In2NbVO8 in C2/m, SL with (m, n) = (2, 2) by PBEsol => formation energy per atom -2.15 eV/atom
CaCe3Se2S2 in Pmm2, SL with (m, n) = (2, 2) by PET-OMat-S (machine-learned potential) => Hill shear modulus 36.92 GPa, Hill-averaged Young's modulus 91.58 GPa, Hill-averaged Poisson ratio 0.240, longitudinal wave speed cL in a polycrystal 4.353 km s⁻¹, aggregate shear-wave velocity VS 2.545 km s⁻¹, θD from the mean sound velocity 287.9 K
Co2Ni2SnSi in Pmc2_1, SL with (m, n) = (1, 1) by MS1 (remark: doubtful: the average over energy may be far from the value at the Fermi level itself, and can even change the other way) => average DOS within approximately ±0.4 eV of the Fermi level 0.375 states/eV per atom
ordered Si0.5Ge0.5S2 in I-4, SL with (m, n) = (1, 1) by rSCAN => formation energy per atom -0.59 eV/atom
HfMn2AsP in P4/mmm, SL with (m, n) = (1, 1) by PBEsol => average volume per atom 13.6 Å3/atom
Ti2Al3Pt3 in R-3m, SL with (m, n) = (2, 2) by PBEsol => calculated bandgap energy 0.00 eV
LiCa2CuO4 in P4/mmm by BEEF-vdW (remark: doubtful: it includes the strain energy of another functional's geometry) => formation energy per atom -2.08 eV/atom
Ti2CdAu in P2_1/m, SL with (m, n) = (4, 4) by r2SCAN => formation energy per atom -0.24 eV/atom
WIr2 in C2/m by r2SCAN+D3(BJ) => formation energy per atom -0.22 eV/atom
Sn3Pb3SeSTe4 in P1, SL with (m, n) = (2, 2) by PET-OMat-S (machine-learned potential) => average volume per atom 32.4 Å3/atom
ScInAl2Sb4 in P3m1, SL with (m, n) = (2, 2) by MS0 (remark: doubtful: it includes the strain energy of another functional's geometry) => formation energy per atom -0.17 eV/atom
Sc2Cu4Al3Ga3 in P6/mmm, 2 + 2 superlattice by r2SCAN => average volume per atom 15.5 Å3/atom